rock-salt magnesium selenide (Fm-3m), In_Mg defect, 1 in 27 by HSE06 hybrid DFT → calculated widest gap near the Fermi level 1.826 eV, calculated gap between filled and empty levels 0.000 eV; vs experimental value: undoped MgSe (zincblende, F-43m): band gap 4.0 eV
Pd13Al9 (P-3m1) by SOGGA → density of states within about 0.4 eV of the Fermi level 0.318 states/eV per atom